Computed values

| crystal | symmetry | system | functional | remark | result |
|---|---|---|---|---|---|
| Sc2InAlN4 | R3m | - | vdW-DF3-opt2 | - | volume 11 Å³/atom |
| O1-nickel dioxide | P-3m1 | -0.75% uniaxial strain along [1-100] | optPBE-vdW | - | volume 10 Å³/atom |
| Pb5Se3Te2 | Immm | at 2 GPa | DFT-HSE06 | - | computed smallest direct gap 0.663 eV |
| NbMoN | P4/nmm | - | LDA (VWN)+SOC | - | computed band gap 0.0 eV |
| AgZn2Ga | R3m | +1.12% shear strain between [1-100] and [11-20] | PET-MAD-S 1.6 (machine-learned potential) | without LO-TO splitting | highest zone-center phonon frequency 209 cm-1 |
| MgTiRhIn | F-43m | - | optB88-vdW | - | formation energy -0.4 eV/atom |
| Cs2ScInI4Br2 | P-1 | - | DFT-r2SCAN | - | formation energy -1.7 eV/atom |
| GeSiO4 | I41md | +1% uniaxial strain along [110] | evGW@r²SCAN | - | computed band gap 6.7 eV |